Simulation summary

| compound | symmetry | system | functional | result |
|---|---|---|---|---|
| orthorhombic CsPbBr₃ | - | +1.6% strain along [001], no Poisson relaxation | hybrid DFT (HSE06) | calculated smallest direct gap 3.892 eV |
| triclinic H₂InI₅ | No. 1 | - | r²SCAN+D3(BJ)+SOC | formation energy -0.51 eV per atom |
| rhombohedral ZnIn₂SiO₆ | No. 148 | - | PET-OMat-S+D3(BJ) (machine-learned potential) | volume 10.6 Å³ per atom |
| rhombohedral Cd₂HfSnO₆ | No. 146 | (0001) biaxial strain, ε∥ = +3%, ε⊥ = 0 | hybrid DFT (HSE06) | calculated smallest direct gap 3.166 eV |